Calculated properties

We ran r2SCAN meta-GGA on Cs2K2ZnP2 (space group R-3m, no. 166) ((11-20) biaxial strain, ε = -0.75%) (remark: without LO-TO splitting) and found that its highest-frequency Γ mode without LO–TO splitting is 418 cm^-1.

We ran r2SCAN meta-GGA on YSc2In3S6 (space group C2/m, no. 12) (remark: without LO-TO splitting) and found that its highest-frequency Γ mode without LO–TO splitting is 290 cm^-1.

When Sc2TiN (space group Immm, no. 71) (in the unit cell of Sc2ZrN) is calculated with DFT (PBEsol) (remark: without LO-TO splitting), the highest-frequency Γ mode without LO–TO splitting is 523 cm^-1.

When Ba4Zn3HgAs4 (space group P1, no. 1) (in the unit cell of Ca4Zn3HgAs4) is calculated with MACE-MPA-0 (machine-learned potential) (remark: without LO-TO splitting), the highest-frequency Γ mode without LO–TO splitting is 238 cm^-1.

We ran DFT (PBEsol) on K2BaTa2O7 (space group I4/mmm, no. 139) (remark: without LO-TO splitting) and found that its highest-frequency Γ mode without LO–TO splitting is 801 cm^-1.

We ran r2SCAN meta-GGA on CsMg2Cd2P3 (space group R-3m, no. 166) (remark: without LO-TO splitting) and found that its highest-frequency Γ mode without LO–TO splitting is 384 cm^-1.

When Cr2Mn3Al (space group P4/mmm) (at 10 GPa) is calculated with HSE06 hybrid DFT (remark: without LO-TO splitting), the highest-frequency Γ mode without LO–TO splitting is 458 cm^-1.

We ran r2SCAN meta-GGA on MgCdSc8Zr2 (space group I4/mmm, no. 139) (under biaxial strain of +1.6% in the (110) plane, other dimensions fixed) (remark: without LO-TO splitting) and found that its highest-frequency Γ mode without LO–TO splitting is 254 cm^-1.